DFT results

Formula; Space group; Case; Theory; Remark; Result; observed
HfPdS2Te2; P2/m; -; DFT-r2SCAN; -; ⟨dNN⟩ (Hf site, 6-fold coordination) 2.770 Å; -
O3SiZn; Imm2; started as Imm2; DFT-r2SCAN; -; "lattice constant a 2.743 Å; lattice parameter b 10.85 Å; c lattice constant 5.851 Å; mass density 5.399 g/cm3; mean nearest-neighbor separation 1.827 Å; shortest distance between zinc and a neighbouring atom 1.983 Å"; O3SiZn (ilmenite, R-3): density = 5.253 g/cm³ (X-ray density, powder X-ray diffraction)
AlAsP2Sb2; P3m1; -; DFT-r2SCAN; -; average volume per atom 30.3 Å^3/atom; -
ordered NbW0.5Mo0.5Se4; Imm2; -; DFT (LDA); -; electronic DOS in a window of about ±0.4 eV centered on the Fermi energy 0.398 states/eV per atom; -
cubic O3SrZr; Pm-3m; at 4.5 GPa; rSCAN; -; theoretical E_gap 3.93 eV; -
BiSbTe3; -; sheet; DFT (LDA); -; electron affinity χ 4.55 eV; -
Cu2MgSe4Si; Pmn2_1; -4.5% uniaxial strain along [100], other dimensions held; PET-OMat-S (machine-learned potential); -; "E(ε) − E(0) 13.85 meV per atom; longitudinal stress in uniaxial tension (+) or compression (−) -4.476 GPa"; -
lead calcium tungsten oxide (Pb2CaWO6); Fm-3m; -; DFT (LDA); doubtful; electron band mass 0.29 m0; -
GePtSiTi; Pmc2_1; +3% biaxial strain in the (001) plane; DFT-r2SCAN; doubtful; maximum distance from Pt to its first-shell neighbors 2.646 Å; -
ruthenium cobalt platinum silicide (RuCo2PtSi8); P4/mmm; -; MACE-MPA-0 (machine-learned potential); -; lowest Γ-point phonon frequency excluding acoustic modes (imaginary reported as negative) 67.92 cm⁻¹; -
Ti2Cl3I3; Amm2; +0.5% uniaxial strain along [100]; PBE+D3(BJ); -; average volume per atom 29.6 Å^3/atom; -
As2GaIn2N; Imm2; -; DFT-PBE; -; "electronic DOS in a window of about ±0.2 eV centered on the Fermi energy 0.108 states/eV per atom; Voigt–Reuss–Hill shear modulus 31.37 GPa; Young's modulus (Voigt–Reuss–Hill average) 81.10 GPa"; -
ordered W0.375Mo0.625; P2/m; -; PET-MAD-S 1.6 (machine-learned potential); -; ΔHf 0.00 eV per atom; -
strontium tin ruthenium oxide (Sr2SnRuO6); I4/m; -; optB86b-vdW; doubtful: it includes the strain energy of another functional's geometry; ΔHf -2.20 eV per atom; -
KGaF4; I-4m2; -; DFT-PBEsol; -; ΔHf -2.61 eV per atom; -
Pb4SnSe5; I4/mmm; +1.6% biaxial strain in the (001) plane, other dimensions held; DFT-PBEsol; -; "mean nearest-neighbor separation 3.017 Å; shortest Se nearest-neighbour distance 2.978 Å; maximum distance from Se to its first-shell neighbors 3.084 Å"; -